{"compound": "amorphous In-Ga oxide (In:Ga = 1:5)", "system": "O atom (bonded to 1 In and 2 Ga; 2.95 Å from the defect) at interstitial H (charge -1; as H on metal; nearest metals In at 1.7 Å, Ga at 2.3 Å, Ga at 2.7 Å, Ga at 2.9 Å and Ga at 3.0 Å)", "method": "HSE06 on r²SCAN geometries", "remark": "such values missed their lab check; a learned potential made the glass; usually not the lowest form at this charge; includes a lasting rearrangement of the glass; the sign means little, as η is near 1", "¹⁷O quadrupolar coupling constant C_Q [MHz]": 6.14}
{"compound": "gaseous Hf(OiPr)2", "system": "name: diisopropoxohafnium", "method": "binary-encounter-Bethe (BEB) theory on G0W0 levels//ωB97X-D3(BJ)", "remark": "not checked against measurements", "total ionization cross section at an incident electron energy of 50 eV [Å²]": 25.6, "total ionization cross section at an incident electron energy of 70 eV [Å²]": 26.8, "total ionization cross section at an incident electron energy of 100 eV [Å²]": 26.0, "total ionization cross section at an incident electron energy of 200 eV [Å²]": 20.5, "total ionization cross section at an incident electron energy of 500 eV [Å²]": 12.1, "total ionization cross section at an incident electron energy of 1000 eV [Å²]": 7.31}
{"compound": "second reaction intermediate (IM2) in the aqueous-phase Si–O scission of the SiO2 model cluster SiF3-OSiH3 by H3PO4", "system": "4 further explicit waters, etchant at 1 mol/L, associative path; at this point: adduct", "method": "B3LYP-D4/C-PCM", "distance between the central Si and the leaving O [Å]": 1.740}
{"compound": "V_O with NH added near the interface of o-Hf0.5Zr0.5O2(100) on a-SiO2", "system": "at a depth of 0.3 Å in orthorhombic Hf0.5Zr0.5O2, measured from interface 1", "method": "r2SCAN meta-GGA", "remark": "one site in one model; a metastable level in HSE06; a nearby site is lower; a lower state of another sort isn't counted; includes a wider rearrangement of the stack; its depth differs with its charge; the same calculation in HSE06 missed its lab check", "position of the +2/+1 level above the valence-band top of orthorhombic Hf0.5Zr0.5O2 [eV]": 1.05}